Simulation summary

r2SCAN gives a Ga atom (with a share of the trapped electrons; neighbours O at 1.88, 1.89 and 1.92 Å; nearest metal Ga at 2.60 Å; 1.68 Å from the defect) at an O vacancy holding one H (charge -1; as H on metal; the missing O was bonded to 1 In, 1 Ga and 2 Zn; nearest metals Ga at 1.2 Å, Ga at 1.7 Å, Ga at 2.8 Å, Zn at 3.0 Å and In at 3.3 Å) in amorphous phase of InGaZnO<sub>4</sub> (3 K/ps quench) (remark: a learned potential made the glass; it may ionize in a larger cell; metals trap two of the electrons, and in HSE06 such forms are almost never as stable as charge +1) a gain of s electrons in the atom's sphere (relative to the same atom without the defect) of 0.11.